First-principles data

r2SCAN run on LaTl2BiSe4 (space group P2/m), Sb substituting for Bi, 1 in 4 finished: theoretical widest gap in the density of states around EF = 0.829 eV, theoretical HOMO-LUMO energy gap ΔEHL = 0.829 eV
HSE06 run on ZrTiGe2O8 (space group Cmm2) finished: theoretical widest gap in the density of states around EF = 3.616 eV, theoretical HOMO-LUMO energy gap ΔEHL = 3.616 eV
HSE06 run on ordered MgSe0.5Te0.5 (space group R-3m, no. 166), neutral Mg self-interstitial (Mg(i)), cell size N_atoms = 52 (remark: doubtful: the moment doesn't fit the electron count, so bands are partly filled on this k-mesh) finished: theoretical widest gap in the density of states around EF = 0.991 eV, theoretical HOMO-LUMO energy gap ΔEHL = 0.000 eV, net spin magnetisation per cell = 1 μB, max. atomic spin moment ms = 0.048 μB
DD-PBE0 run on CaV2O6 (calcium metavanadate) (space group C2/m, no. 12), Ti replacing vanadium (Ti(V)), site fraction 1/6 (remark: doubtful) finished: theoretical widest gap in the density of states around EF = 2.860 eV
r2SCANh run on perovskite YTiO3 (space group Pnma, no. 62) finished: theoretical widest gap in the density of states around EF = 3.054 eV, theoretical HOMO-LUMO energy gap ΔEHL = 1.412 eV, max. atomic spin moment ms = 0.730 μB [lab value: band gap 1.0 eV (orthorhombic perovskite, Mott gap), ordered moment 0.77 μB (powder, for Ti, low temperature, neutron diffraction)]
r2SCANh run on TlIn4I5 (space group R-3m, no. 166), neutral In-on-I antisite (In(I)) (site 1 of 3), cell size N_atoms = 30 finished: theoretical widest gap in the density of states around EF = 0.565 eV, net spin magnetisation per cell = 2 μB, max. atomic spin moment ms = 0.270 μB
HSE06 run on chalcopyrite ZnSiP2 (space group I-42d), Rh substituting for Si, 25% Rh (remark: doubtful) finished: theoretical widest gap in the density of states around EF = 0.228 eV [lab value: undoped ZnSiP2 (chalcopyrite, I-42d): band gap 2.07 eV (pseudodirect)]
HSE06 run on ordered Cd0.875Hg0.125Se0.875Te0.125 (space group P3m1, no. 156), neutral H in an interstitial position (H(i)), cell size N_atoms = 48 finished: theoretical widest gap in the density of states around EF = 0.890 eV, theoretical HOMO-LUMO energy gap ΔEHL = 0.000 eV
DD-PBE0 run on Li4ZnN2 (space group R-3m, no. 166), neutral O in an interstitial position (O(i)), cell size N_atoms = 28 finished: theoretical widest gap in the density of states around EF = 2.221 eV, theoretical HOMO-LUMO energy gap ΔEHL = 2.221 eV
HISS run on CdI2, neutral Cd vacancy in a sheet, 36-atom cell finished: theoretical widest gap in the density of states around EF = 3.455 eV, net spin magnetisation per cell = 2 μB, max. atomic spin moment ms = 0.209 μB
DD-r2SCANH run on MgTa2N4 (space group Cmcm, no. 63) finished: theoretical widest gap in the density of states around EF = 1.268 eV, theoretical HOMO-LUMO energy gap ΔEHL = 1.268 eV
HSE06 run on MgSc2SnN4 (space group Pmm2), Hf substituting for Sc (site 1 of 2), 1 in 8 finished: theoretical widest gap in the density of states around EF = 1.418 eV, theoretical HOMO-LUMO energy gap ΔEHL = 0.000 eV